First-principles data

an O vacancy with added H near the interface of Al2SiO5 on GaN(0001), 1.1 Å into the amorphous Al2SiO5 from interface 2, the N face, (000-1), of GaN against Al2SiO5 | r2SCAN (remark: one site in one model; shallow levels aren't counted; the passivant doesn't stay bonded at the defect; includes a wider rearrangement of the stack; its depth differs with its charge) | stable charge state at the VBM of GaN 3 e | stable charge state at the CBM of GaN 1 e